First-principles data

When an O vacancy near the interface of Hf0.5Zr0.5O2/SiO2 on the (001) surface of Si (0.1 Å into the amorphous Hf0.5Zr0.5O2 from interface 2, the first interface of SiO2 with Hf0.5Zr0.5O2, at a site bonded to 1 Si + 2 Zr, Fermi level at the VBM of Si, against O2 molecules) is calculated with r2SCAN meta-GGA (remark: one site in one model; the defect moves or rebonds away from this site; includes a wider rearrangement of the stack; a lower state of another sort isn't counted; a lower structure may be missing; not checked against measurements), the E_f (q = +2) is 4.80 eV.
We ran r²SCAN on HSE06 geometries on the Va_N-Be_B associate in zinc-blende boron nitride (charge -1, spin 1/2, about Cs symmetry, nucleus: B with 4 N at 1.54 to 1.57 Å, 2.48 Å from the atom with the most spin, mean of 2 alike) (remark: in a test radical the isotropic part was over 25% off the all-electron value) and found that its ¹¹B Fermi contact term A_iso is 20.1 MHz and its axial part b of the boron-11 hyperfine tensor (where A∥ = a + 2b) is 1.88 MHz.
We ran HSE06 hybrid DFT on the Mg_Si-B_Si associate in 4H-carborundum (4H polytype, charge +1, spin 1, on the quasi-cubic site of Si and the quasi-cubic site of Si, about C1 symmetry, nucleus: Si with 4 C at 1.87 to 1.90 Å, 1.87 Å from the atom with the most spin) (remark: the isotropic part lacks core polarization) and found that its ²⁹Si A-tensor principal component of least magnitude is 9.86 MHz, its ²⁹Si A-tensor principal component of second-largest magnitude is 11.8 MHz and its ²⁹Si principal hyperfine coupling constant of largest magnitude is 12.0 MHz.
When the product complex of the gas-phase protolysis TaCp(CO)4 + HBr → TaBr(CO)4 + CpH (singlet) is calculated with ωB97M-V//ωB97X-D3(BJ) (remark: not checked against measurements), the ΔH(298 K) relative to separated reactants is 35.9 kJ/mol.